{"compound": "O vacancy with added H and F near the interface of SiO2 on the polar faces of 4H-SiC", "system": "0.9 Å deep in amorphous SiO₂ measured from interface 1, SiO₂ on the (0001) Si face of 4H-SiC", "method": "HISS", "remark": "one site in one model; not checked against measurements", "Eb (>0 bound, free-atom H and F reference), q = +2 conserved [eV]": 8.82, "Eb (>0 bound, free-atom H and F reference), q = +1 conserved [eV]": 7.43, "binding energy (positive if bound) relative to a free H atom and a free F atom (Fermi level at the VBM of 4H-SiC) [eV]": 8.82}